{"compound": "amorphous Ga-Zn mixed oxide with a molar Ga-to-Zn ratio of 1:5", "system": "O atom (bonded to 4 Zn; 2.84 Å from the defect) at interstitial H (charge -1; as H on metal; nearest metals Zn at 1.6 Å, Zn at 1.7 Å, Zn at 2.7 Å, Zn at 2.9 Å and Zn at 3.0 Å)", "method": "LAK on r2SCAN geometries", "remark": "such values missed their lab check; a learned potential made the glass; usually not the lowest form at this charge; includes a lasting rearrangement of the glass", "oxygen-17 quadrupolar coupling C_Q [MHz]": 2.94}
{"compound": "non-crystalline Ga2O3", "system": "O atom (of a hydroxyl; neighbours Ga at 1.88 Å (which has 4 O), Ga at 1.93 Å (5 O); H at 0.979 Å; 0.98 Å from the defect) at an O vacancy holding two H (charge +2; as one H on metal and a hydroxyl; the missing O was bonded to 3 Ga; nearest metals Ga at 1.9 Å, Ga at 2.3 Å, Ga at 2.5 Å, Ga at 2.7 Å and Ga at 2.9 Å)", "method": "HSE06 on r2SCAN geometries", "remark": "such values missed their lab check; a learned potential made the glass", "oxygen-17 quadrupolar coupling C_Q [MHz]": 6.72, "EFG tensor asymmetry": 0.53}
{"compound": "gas-phase reaction of IrH(PF3)3 with HCl giving the oxidative-addition product IrH2Cl(PF3)3", "method": "ωB97X-D3(BJ)", "d(Cl–H) of the broken bond in the product [angstrom]": 2.93, "Mayer bond order of the broken Cl-H bond in the product": 0.00, "length of the newly formed Ir–Cl bond in the product [angstrom]": 2.43, "Mayer bond index for the Ir-Cl bond formed in the product": 0.61, "length of the newly formed Ir–H bond in the product [angstrom]": 1.62, "Mayer bond index for the Ir-H bond formed in the product": 0.75}
{"compound": "surface reaction Ir(acac)(CO)2* -> Ir(acac)(CO)* + CO* on the (111) surface of Ir precovered with 5.6 NH per nm²", "system": "1.61 nm² cell, acac: acetylacetonate", "method": "harmonic transition-state theory on RPBE//rev-vdW-DF2", "remark": "the layer has a lower arrangement that the search missed; the search may have missed a lower arrangement of the layer; may be too fast, as any rise to the separated fragments isn't counted", "log10 of the forward rate constant in s⁻¹ at 200 °C": 7.8, "log10 of the forward rate constant in s⁻¹ at 300 °C": 8.8, "log10 of the forward rate constant in s⁻¹ at 400 °C": 9.5, "log10 of the reactive uptake coefficient at 300 °C, excluding site blocking by the layer": -10.3}
{"compound": "HfF4(-111) surface", "system": "reaction Hf(C2H5)* + 3 F* → Hf vacancy + HfF3(C2H5)(g) at a top Hf atom (originally bonded to 6 F), surface area of 1.78 nm² per cell", "method": "RPBE//r2SCAN+rVV10", "remark": "not checked against measurements", "energy to desorb the etch product [eV]": 0.71}
{"compound": "parallel bilayer of GaSe-type AlSe in AbbA BccB stacking", "system": "stacking order: bottom → top, anions: uppercase", "method": "rev-vdW-DF2 with spin-orbit coupling", "remark": "not checked against measurements", "computed VBM–CBM gap [eV]": 1.6}
{"compound": "reaction Rh(hfac)(CO)2* + O* → Rh(CF3C(O)CC(CF3)O)(CO)2* + OH* on Rh(111) precovered with 7.6 O per nm²", "system": "1.57 nm² cell, hfac: hexafluoroacetylacetonate", "method": "harmonic transition-state theory on rev-vdW-DF2", "remark": "this method missed its lab check on clean surfaces' barriers; the layer rearranges into a higher form than its reference, and a lower one may exist; the layer has a lower arrangement that the search missed; the barrier may be too high, as the path starts above the reactants' lowest state; the search may have missed a lower arrangement of the layer; may be too fast, as any rise to the separated fragments isn't counted", "log10 of the forward rate constant in site⁻¹ s⁻¹ at 200 °C and unit coverages": -13.3, "log10 of the forward rate constant in site⁻¹ s⁻¹ at 300 °C and unit coverages": -8.8, "log10 of the forward rate constant in site⁻¹ s⁻¹ at 400 °C and unit coverages": -5.6}
{"compound": "Ge dangling bond (backed by two Ge and one Si) with added OH near the interface of SiO2 on relaxed Si0.25Ge0.75(001)", "system": "Si0.25Ge0.75 side of interface 2, d = 0.5 Å", "method": "r2SCAN", "remark": "one site in one model; this method missed its lab check", "O–H interatomic distance, q = 0 [angstrom]": 0.964, "harmonic O-H stretch frequency at charge 0 [1/cm]": 3778, "anharmonically corrected O-H stretching frequency, q = 0 [1/cm]": 3608, "harmonic ω(O-D) at charge state 0 [1/cm]": 2751, "anharmonic ν(O-D), q = 0 [1/cm]": 2660}
{"compound": "gaseous SnF4(OMe2)", "system": "name: (dimethyl ether)tetrafluorotin", "method": "binary-encounter-Bethe (BEB) theory on G0W0 levels//ωB97X-D3(BJ)", "remark": "not checked against measurements", "energy of the electron-impact ionisation cross-section maximum [eV]": 98}
{"compound": "NH-terminated TiN(111) (1 ML of NH on the sites of the next N layer)", "system": "surface N atom (bonded to H and 3 Ti, and to Al of the adsorbate; 0.2 Å above the adsorbate-free surface's top heavy atom) beside the adsorbed product of the step N-H* + AlCl3 → N-AlCl2* + HCl, surface coverage 1.08 nm⁻²", "method": "r2SCAN on r2SCAN+rVV10 geometries", "remark": "an idealized termination; the product may have lower forms", "Bader effective charge of nitrogen in the ground state [e]": -1.73, "QTAIM charge of N in the presence of the core hole, including the hole's charge [e]": -1.46}
{"compound": "aqueous conversion of [Ce(H2NSO3)(H2O)8]²⁺ (tricapped trigonal prismatic, doublet, ligand bound by 1 sulfuryl O) to [Ce(H2NSO3)(H2O)7]²⁺ (dodecahedral, doublet, ligand bound by 1 sulfuryl O)", "system": "balanced by liquid water; ligand, in any protonation state: sulfamate", "method": "ωB97M-V/SMD//B3LYP-D4 with 12 explicit outer waters and a learned potential's vibrations", "remark": "not checked against measurements; unsure by about 10 kJ/mol", "ΔG° at 25 °C [kJ/mol]": 26.0}
{"compound": "gaseous Mo(SiF2I)I3", "method": "ωB97M-V//ωB97X-D3(BJ)", "ground-state multiplicity": 3}
{"compound": "pristine W(110)", "system": "ordered monolayer of the alcohol C10H5F17O (R-OH → RO* + ½ H2, R = 1H,1H,2H,2H-perfluorodecyl)", "method": "rev-vdW-DF2", "remark": "this kind of calculation missed its lab check", "grafting density giving the lowest per-molecule energy (of 2.36, 2.83 and 3.54) [molecules/nm²]": 2.83}
{"compound": "rutile TiO2", "space_group": "P42/mnm", "system": "Ta on Ti's site, charge 0, spin 1/2, about C2v symmetry, nucleus: Ti with 6 O at 2.00 to 2.03 Å, with the most spin", "method": "DD-PBE0 on HSE06 geometries", "remark": "hardly checked against measurements for such a metal; the defect's images may have set the spin's place; much of the isotropic part may be the PAW potential's error; the orbital term is left out, and may be large", "A_iso(⁴⁷Ti) [MHz]": 21.2}
{"compound": "clean α-Al2O3(0001) slab", "system": "C atom (bonded to 3 H and N) of intact adsorbed MeNH2, surface coverage 0.73 nm⁻²", "method": "HSE06 ΔSCF on r2SCAN+rVV10 geometries", "remark": "not checked against measurements", "core-level C 1s binding-energy shift (relative to C bonded to 3 H and N in gaseous MeNH2) [eV]": 0.45}
{"compound": "SiO2 on Si0.75Ge0.25(110) pseudomorphic to Si", "system": "Si atom (bonded to 4 O at 1.59 to 1.63 Å; 3.4 Å from the defect's centre; 2.5 Å into the amorphous SiO2 from the interface) at interstitial H (charge -1; 0.1 Å into the Si0.75Ge0.25 from the interface) in a stack", "method": "HSE06", "remark": "one small model of the interface", "IAO-derived net atomic charge q(Si) in the ground state [e]": 1.81}
{"compound": "ferroelectric orthorhombic HfO2", "system": "N_O–N_O, charge +1, spin 1/2, on the O site with 3 Hf at a mean 2.10 Å and the O site with 3 Hf at a mean 2.10 Å, about C1 symmetry, nucleus: N with 1 N at 1.37 Å and 4 Hf at 2.17 to 2.90 Å, part of the defect, 1.37 Å from the atom with the most spin", "method": "HSE06", "remark": "the electron may be partly the host's own", "smallest-magnitude principal value of the ¹⁴N hyperfine tensor [MHz]": -9.32, "¹⁴N HFC principal value Aii (second largest in magnitude) [MHz]": -10.2, "¹⁴N HFC tensor principal value of greatest magnitude [MHz]": 33.5, "core spin-polarisation contribution to the ¹⁴N Fermi contact term [MHz]": -14.0}
{"compound": "non-crystalline In2O3", "system": "O atom (bonded to 4 In at 2.17 to 2.19 Å), defect-free, melt-quenched sample 7", "method": "r2SCAN", "remark": "such values missed their lab check; a learned potential made the glass; the sign means little, as η is near 1", "oxygen-17 quadrupolar coupling C_Q [MHz]": 1.10, "EFG tensor asymmetry": 0.94}
{"compound": "breaking of the Si-O bond of Si(OH)3-OH with H3PO4 as the aqueous etchant", "system": "explicit solvation by 6 further H2O, 1 mol dm⁻³ etchant, associative mechanism as an alternative to the lowest route found", "method": "r2SCAN-D4/SMD//B3LYP-D4", "remark": "this method missed its lab check", "ΔG‡(25 °C, largest rise from reactants or any earlier minimum) [kJ/mol]": 64.1}
{"compound": "Y solute at the (10-11)[1-210] symmetrical tilt grain boundary in hcp Ru", "system": "Γ = 1/0.66 atoms/nm²", "method": "RPBE", "remark": "only its sign in r2SCAN was checked against measurements", "free-surface minus interface segregation energy per solute atom (Rice-Wang, negative = embrittling), with the most stable site on either fracture surface [eV]": -2.56}
{"compound": "baddeleyite (ZrO2)", "system": "Cl_O–H_i, charge -1, spin 1/2, on the O site with 3 Zr at a mean 2.09 Å, about C1 symmetry, nucleus: Zr with 7 O at 2.05 to 2.34 Å and 1 Cl at 3.28 Å, 4.02 Å from the atom with the most spin", "method": "HSE06", "remark": "hardly checked against measurements for such a metal; much of the isotropic part may be the PAW potential's error; the isotropic part is numerically unsure by about 3 MHz; the orbital term is left out, and may be large; the isotropic part lacks core polarization", "⁹¹Zr hyperfine interaction tensor eigenvalue closest to zero [MHz]": 2.50, "intermediate-magnitude principal value of the ⁹¹Zr hyperfine tensor [MHz]": 3.82, "⁹¹Zr principal hyperfine coupling constant of largest magnitude [MHz]": 5.85}
{"compound": "an N dangling bond (backed by two Ga and one Al) with Se in place of the N near the interface of Si3N4 on the polar faces of Al0.25Ga0.75N", "system": "1.1 Å into the Al0.25Ga0.75N from interface 2, the N face, (000-1), of Al0.25Ga0.75N against Si3N4", "method": "HSE06", "remark": "one site in one model", "total spin moment in charge state -2 [μB]": 0.00, "shortest bond distance from the Se atom, to a neighbouring Ga, charge state -2 [angstrom]": 2.361, "IAO-based partial atomic charge on Se at total charge -2 [e]": -0.08}
{"compound": "glassy GeS2", "system": "one CO2 molecule, lowest-energy solute site in one amorphous cell, centred 3.4 Å from the nearest atom of the solute-free host, minimum solute–host separation r(O–S) = 3.19 Å", "method": "PBE0-D3(BJ) on r2SCAN+rVV10 geometries", "remark": "not checked against measurements; a learned potential made the glass", "dissolution energy (referenced to the free gas, negative if favorable) [eV]": -0.37}
{"compound": "a-HfO2 on a-In2O3", "system": "O atom (bonded to 1 O at 1.44 Å, 2 Hf at 2.25 to 2.37 Å and 1 La at 2.47 Å; bonded to the added La; 2.4 Å into the amorphous HfO2 from the interface) at an O vacancy with 2 La in place of 2 Hf beside it (charge +2; 1.5 Å into the amorphous HfO2 from the interface) in a stack", "method": "HSE06 ΔSCF", "remark": "atoms' shifts narrowly missed their lab check; one small model of the interface; includes a wider rearrangement of the stack; includes this model's interface dipole", "O 1s binding energy shift relative to the average inside the defect-free amorphous In2O3 [eV]": 2.79}
{"compound": "vertically stacked bilayer of HfSSe over GaSe (HfSSe ordered S-Hf-Se from below) in AbbA BaC stacking", "system": "atomic planes listed from the bottom, A/B/C for anions, layers strained to share one in-plane unit cell", "method": "rev-vdW-DF2", "remark": "not checked against measurements; sensitive to the choice of valence shells", "interlayer separation measured between the facing planes of atoms [angstrom]": 3.163}
{"compound": "amorphous In-Zn oxide (In:Zn = 1:1)", "system": "Zn atom (with a share of the trapped electrons; neighbours O at 1.94 and 1.99 Å; H at 1.88 Å; nearest metal Zn at 2.76 Å; 1.88 Å from the defect) at an O vacancy holding one H (charge -1; as H on metal; the missing O was bonded to 1 In and 2 Zn; nearest metals Zn at 1.8 Å, In at 2.4 Å, Zn at 2.4 Å, In at 3.4 Å and Zn at 3.7 Å)", "method": "LAK on r2SCAN geometries", "remark": "such values missed their lab check; a learned potential made the glass; it may ionize in a larger cell; metals trap two of the electrons, and in HSE06 such forms are almost never as stable as charge +1", "⁶⁷Zn NMR quadrupolar coupling parameter C_Q [MHz]": 15.2, "EFG tensor asymmetry": 0.75}
{"compound": "Si(100)-(2×1), with one F on each dimer atom", "system": "Ta atom (bonded to 5 Cl, and to F of the surface) of intact adsorbed TaCl5, coverage 0.85 per nm²", "method": "PBEsol ΔSCF on r2SCAN+rVV10 geometries", "remark": "not checked against measurements; less sure, as electrons probably drifted into a level that the hole pulls down; less sure for a transition metal in a compound", "Ta 4f7/2 core-level shift with respect to Ta bound to 5 Cl atoms in gaseous TaCl5 [eV]": -1.13}
{"compound": "2 H added to a regular Si-Si bond near the interface of SiO2 on Si-strained Si0.5Ge0.5(001)", "system": "Si0.5Ge0.5 side of interface 1, d = 1.6 Å", "method": "TASK", "remark": "one site in one model; one charge is only metastable; the passivant doesn't stay bonded at the defect; the defect moves or rebonds away from this site; includes a wider rearrangement of the stack; its rebonding leaves an atom further out short of a bond; its depth differs with its charge; the same calculation in HSE06 missed its lab check", "thermodynamic charge transition level ε(+1/0) referenced to the Si0.5Ge0.5 valence band maximum [eV]": -2.70}
{"compound": "non-crystalline In–Ga–Zn oxide with [In]:[Ga]:[Zn] = 10:1:1", "system": "O atom (neighbours Ga at 1.89 Å (which has 4 O), In at 2.19 Å (5 O), In at 2.20 Å (5 O), In at 2.51 Å (6 O)), defect-free, melt-quenched sample 5, broadened by 1 eV, energy scale aligned to the experimental peak of ZnO", "method": "r2SCAN with a full core hole", "remark": "not checked against measurements; a learned potential made the glass", "oxygen K-edge photoabsorption cross section at peak 1 of 4 [Mb]": 0.90, "X-ray absorption cross-section σ at the 2nd of 4 O K-edge peaks [Mb]": 1.03, "σ_peak (O K-edge XAS, peak 3 of 4) [Mb]": 0.86, "oxygen K-edge X-ray absorption cross section at peak 4 of 4 [Mb]": 0.35}
{"compound": "rearranged form of amorphous Si3N4 with F and NH, after replacing 5.2 N per nm² by 3 F each", "system": "removal of one surface atom as SiF4(g), 1.16 nm² cell", "method": "r2SCAN+rVV10", "remark": "not checked against measurements; a rebuilt layer, which a real surface needn't reach; an upper bound; one patch of a glass that a learned potential made", "ΔE_rem (minimum over sites found, any ligands supplied by the surface) [eV]": 2.70}
{"compound": "gaseous InHMe2", "system": "name: hydridodimethylindium", "method": "G0W0@ωB97X-D3(BJ)//ωB97X-D3(BJ)", "binding energy of occupied level 1, counted from the highest, with levels of like energy grouped [eV]": 9.5}
{"compound": "HI adsorbed on Si-terminated NbSi2(10-12) precovered with 9.8 Si per nm²", "system": "1.53 nm² cell", "method": "r2SCAN+rVV10//rev-vdW-DF2", "remark": "the same calculation in rev-vdW-DF2 missed its lab check on clean surfaces; an adsorbed state may be short-lived", "adsorption energy E_ads (negative = bound) [eV]": -0.34}